Calculations on the metal atom (of those within 4 Å) whose 1s level changes most at an O vacancy (charge +2) in amorphous indium gallium oxide with an atomic In:Ga ratio of 2:1 with LAK ΔSCF on r2SCAN geometries (remark: not checked against measurements; a learned potential made the glass; without the cell's charged background, about 0.2 eV higher per unit of positive charge; some sites include a lasting rearrangement of the glass) yield a core-level In 3d binding-energy shift (relative to its element's mean in the defect-free film, mean over 21 sites where that is In) of 0.27 eV, a core-level In 3d binding-energy shift (relative to its element's mean in the defect-free film, lowest of 21 sites where that is In) of -0.65 eV, a core-level In 3d binding-energy shift (relative to its element's mean in the defect-free film, highest of 21 sites where that is In) of 0.76 eV, a core-level In 3d binding-energy shift (relative to its element's mean in the defect-free film, mean over the 4 sites where it's bonded to 4 O) of 0.55 eV, a core-level In 3d binding-energy shift (relative to its element's mean in the defect-free film, mean over the 12 sites where it's bonded to 5 O) of 0.35 eV and a core-level In 3d binding-energy shift (relative to its element's mean in the defect-free film, mean over the 5 sites where it's bonded to 6 O) of -0.15 eV.